- the gas-phase dissociative electron attachment e⁻ + AlMeCl → AlCl + CH3⁻: ωB97M-V//ωB97X-D3(BJ) (remark: not checked against measurements) thermochemical threshold energy at 0 K 1.27 eV
- dissociative attachment of a free electron to GaCl2Br (gas phase, products GaClBr⁻ and Cl): PBE0-D3(BJ)//ωB97X-D3(BJ) (remark: not checked against measurements) thermochemical threshold energy at 0 K 1.01 eV
- gas-phase dissociative electron attachment e⁻ + SiHMe2Cl → SiHMe2 + Cl⁻: r2SCAN-D4//ωB97X-D3(BJ) (remark: not checked against measurements) thermochemical threshold energy at 0 K 1.26 eV
- gas-phase ion-pair formation e⁻ + Ti(C5Me5)(OMe)3 → Ti(C5Me5)(OMe)2⁺ + OCH3⁻ + e⁻: B2GP-PLYP-D3(BJ)//ωB97X-D3(BJ) (remark: not checked against measurements) thermochemical threshold energy at 0 K 8.02 eV
- the gas-phase dissociative electron attachment e⁻ + Cl2O → ClO + Cl⁻: B2GP-PLYP-D3(BJ)//ωB97X-D3(BJ) (remark: not checked against measurements) thermochemical threshold energy at 0 K -2.14 eV
- electron-impact ion-pair formation from gas-phase CFClBrI giving CFClI⁺ and Br⁻: CCSD(T)//ωB97X-D3(BJ) (remark: not checked against measurements) thermochemical threshold energy at 0 K 7.09 eV
- PdF2 + F⁻ channel of DEA to gaseous PdF3: PBE0-D3(BJ)//ωB97X-D3(BJ) (remark: not checked against measurements; a ground state's spin is unsure) thermochemical threshold energy at 0 K -1.37 eV
- Ge(SiCl3)Cl2 + Cl⁻ channel of DEA to gaseous Ge(SiCl3)Cl3: ωB97M-V//ωB97X-D3(BJ) (remark: not checked against measurements) thermochemical threshold energy at 0 K 0.24 eV
- dissociative attachment process e + CH2=NH → H⁻ + H2CN in the gas phase, parent molecule: methanimine: CCSD(T)//ωB97X-D3(BJ) (remark: not checked against measurements) thermochemical threshold energy at 0 K 2.99 eV
- the gas-phase dissociative ionization e⁻ + tBuNHNH2 → (CH3)3CNNH2 + H⁺ + 2 e⁻, parent molecule: tert-butylhydrazine: PBE0-D3(BJ)//ωB97X-D3(BJ) thermochemical threshold energy at 0 K 16.84 eV
- the gas-phase dissociative electron attachment e⁻ + B(CH2SiMe3)Cl2 → BCl2 + CH2SiMe3⁻: ωB97M-V//ωB97X-D3(BJ) (remark: not checked against measurements) thermochemical threshold energy at 0 K 3.87 eV
- gas-phase DEA channel Zr(NH2)3 + e⁻ → Zr(NH2)2 + NH2⁻: B2GP-PLYP-D3(BJ)//ωB97X-D3(BJ) (remark: not checked against measurements; a ground state's spin is unsure) thermochemical threshold energy at 0 K 3.91 eV
- gas-phase dissociative ionization e⁻ + HfCl2(OiPr) → HfCl(OiPr)⁺ + Cl + 2 e⁻: r2SCAN-D4//ωB97X-D3(BJ) (remark: not checked against measurements) thermochemical threshold energy at 0 K 11.88 eV
- gas-phase dissociative ionization e⁻ + InMe2(dmp) → InMe2⁺ + dmp + 2 e⁻, dmp: 3-dimethylaminopropyl: PBE0-D3(BJ)//ωB97X-D3(BJ) (remark: not checked against measurements) thermochemical threshold energy at 0 K 8.89 eV
- gas-phase dissociative ionization e⁻ + GeH3Ph → GeH3⁺ + Ph + 2 e⁻: CCSD(T)//ωB97X-D3(BJ) (remark: not checked against measurements) thermochemical threshold energy at 0 K 11.75 eV
- gas-phase dissociative electron attachment e⁻ + B(NHMe)3 → B(NHMe)2 + NHMe⁻: B2GP-PLYP-D3(BJ)//ωB97X-D3(BJ) (remark: not checked against measurements) thermochemical threshold energy at 0 K 4.64 eV
- gas-phase dissociative ionization e⁻ + SiMe2I2 → SiMeI2⁺ + CH3 + 2 e⁻: ωB97M-V//ωB97X-D3(BJ) (remark: not checked against measurements) thermochemical threshold energy at 0 K 10.76 eV
- gas-phase dissociative electron attachment e⁻ + RuMe(CO) → Ru(CO) + CH3⁻: r2SCAN-D4//ωB97X-D3(BJ) (remark: not checked against measurements) thermochemical threshold energy at 0 K 2.39 eV
- gas-phase dissociative ionization e⁻ + SnH3Et → SnH3⁺ + C2H5 + 2 e⁻: CCSD(T)//ωB97X-D3(BJ) (remark: not checked against measurements) thermochemical threshold energy at 0 K 10.39 eV
- gas-phase dissociative ionization e⁻ + nOctSH → CH3CH2CH2CH2CH2CH2CH2CH2S⁺ (rearranged) + H + 2 e⁻, parent molecule: 1-octanethiol: ωB97M-V//ωB97X-D3(BJ) (remark: not checked against measurements) thermochemical threshold energy at 0 K 10.20 eV
- dissociative attachment process e + CHF=CH → F⁻ + C2H2 in the gas phase, parent molecule: 2-fluorovinyl radical: B2GP-PLYP-D3(BJ)//ωB97X-D3(BJ) (remark: not checked against measurements) thermochemical threshold energy at 0 K -1.50 eV
- gas-phase dissociative ionization e⁻ + SnMe3(OMe) → SnMe3 + OCH3⁺ (rearranged) + 2 e⁻: ωB97M-V//ωB97X-D3(BJ) (remark: not checked against measurements) thermochemical threshold energy at 0 K 10.65 eV
- electron-impact ion-pair formation from gas-phase SiBrI3 giving SiBrI2⁺ and I⁻: r2SCAN-D4//ωB97X-D3(BJ) (remark: not checked against measurements) thermochemical threshold energy at 0 K 7.13 eV
- GeCl(NH2) + Cl⁻ channel of DEA to gaseous GeCl2(NH2): r2SCAN-D4//ωB97X-D3(BJ) (remark: not checked against measurements) thermochemical threshold energy at 0 K -1.43 eV
- dissociative ionization of gaseous CCl2I into CCl2 + I⁺ + 2 e⁻ by electron impact: r2SCAN-D4//ωB97X-D3(BJ) (remark: not checked against measurements) thermochemical threshold energy at 0 K 12.21 eV
- the gas-phase dissociative electron attachment e⁻ + Si(iPr)Cl2 → SiCl2 + iPr⁻: r2SCAN-D4//ωB97X-D3(BJ) (remark: not checked against measurements) thermochemical threshold energy at 0 K 2.22 eV
- gas-phase DEA channel TiF3(OH) + e⁻ → TiF3 + OH⁻: PBE0-D3(BJ)//ωB97X-D3(BJ) (remark: not checked against measurements) thermochemical threshold energy at 0 K 2.88 eV
- the gas-phase ion-pair formation e⁻ + RhMe(CO)3 → Rh(CO)3⁺ + CH3⁻ + e⁻: B2GP-PLYP-D3(BJ)//ωB97X-D3(BJ) (remark: not checked against measurements) thermochemical threshold energy at 0 K 10.07 eV
- electron-impact ion-pair formation from gas-phase PFBr giving PBr⁺ and F⁻: PBE0-D3(BJ)//ωB97X-D3(BJ) (remark: not checked against measurements) thermochemical threshold energy at 0 K 10.53 eV
- the gas-phase dissociative ionization e⁻ + CF3CH=CHCF3 → CF3CHCHCF2 + F⁺ + 2 e⁻, parent molecule: (E)-1,1,1,4,4,4-hexafluoro-2-butene: B2GP-PLYP-D3(BJ)//ωB97X-D3(BJ) (remark: this method's mean absolute error is over its lab check's limit) thermochemical threshold energy at 0 K 22.12 eV
- gas-phase dissociative ionization e⁻ + Ru(chd) → Ru + chd⁺ + 2 e⁻, chd: 1,3-cyclohexadiene: B2GP-PLYP-D3(BJ)//ωB97X-D3(BJ) (remark: not checked against measurements; an atom's spin-orbit lowering may be too small) thermochemical threshold energy at 0 K 10.63 eV
- NbH3 + H⁻ channel of DEA to gaseous NbH4: CCSD(T)//ωB97X-D3(BJ) (remark: not checked against measurements; a structure keeps a stray imaginary mode) thermochemical threshold energy at 0 K 2.07 eV